Task: estimate the PET-OMat-S (machine-learned potential) result for ordered LaP₀.₇₅Sb₀.₂₅ in Cmmm, no. 65 (constrained to the Y₄P₃Sb lattice) (remark: without LO-TO splitting).
Answer: highest Γ-point phonon frequency 311 cm-1

Task: estimate the HSE06 result for Ba2CoGe in Cm (remark: doubtful).
Answer: cell volume per atom 40.0 Å^3/atom

Q: What does PBEsol give for CoPt₂Ni in P2/m, no. 10 (+1.2% (001) biaxial strain)?
A: The theoretical energy band gap is 0.00 eV.

Task: estimate the HSE06 result for Ca₂RhN₂ in I4/mmm, no. 139 (remark: doubtful: it includes the strain energy of another functional's geometry).
Answer: formation energy -0.52 eV/atom

Q: What does MGGAC give for K₂SrSiO₄ in I-42m, no. 121?
A: The electron band mass is 0.51 mₑ.

Q: What does r2SCAN give for ScIrGa₂ in Cmcm, no. 63 (P = 4.5 GPa)?
A: The density of states within about 0.2 eV of the Fermi energy is 0.539 states/eV per atom.

Q: What does r2SCAN-L give for Al3PAsSb in Cm (+2.25% shear strain between [010] and [001])?
A: The theoretical lowest direct bandgap is 1.030 eV.

Q: What does HSE06 give for Hf₂RhNi in P4/mmm, no. 123 (remark: doubtful)?
A: The average Fermi velocity is 4.633 10⁵ m/s.

Q: What does rSCAN give for Ti₂Tl in I4/mmm, no. 139?
A: The density of states within about 0.2 eV of the Fermi energy is 0.776 states/eV per atom and the average Fermi velocity is 2.962 10⁵ m/s.

Q: What does r2SCAN+D3(BJ) give for As2Sb2S3Se3 in R3m?
A: The theoretical energy band gap is 0.58 eV.

Task: estimate the PBEsol result for Cd₅ZnS₄Te₂ in Cm, no. 8.
Answer: electron band mass 0.09 mₑ

Task: estimate the HSEsol result for SrCaCd in P4/nmm, no. 129.
Answer: theoretical energy band gap 0.00 eV